Calculated properties

TASK gives interstitial H near the interface of SiO<sub>2</sub> on Si<sub>0.75</sub>Ge<sub>0.25</sub>(110) strained to Si (0.3 Å deep in Si<sub>0.75</sub>Ge<sub>0.25</sub> from interface 1, bonded to 2 Si in the +1 charge state and to 1 Si in the -1 state) (remark: one site in one model; the same calculation in HSE06 missed its lab check) an ε(+1/-1) − E<sub>VBM</sub>, Si<sub>0.75</sub>Ge<sub>0.25</sub> of 0.32 eV.
HISS predicts that V_Ge near the interface of HfO<sub>2</sub>/SiO<sub>2</sub> on Si<sub>0.75</sub>Ge<sub>0.25</sub>(001) strained to Si (site 7.3 Å inside Si<sub>0.75</sub>Ge<sub>0.25</sub> from interface 4, where the lower (001) face of Si<sub>0.75</sub>Ge<sub>0.25</sub> meets SiO<sub>2</sub>, with 1 Ge and 3 Si nearest neighbours) (remark: one site in one model; the defect moves or rebonds away from this site; not converged with the cell's size; the same calculation in HSE06 missed its lab check) has an ε(0/-1) − E<sub>VBM</sub>, Si<sub>0.75</sub>Ge<sub>0.25</sub> of 0.41 eV and an ε(-1/-2) − E<sub>VBM</sub>, Si<sub>0.75</sub>Ge<sub>0.25</sub> of 0.91 eV.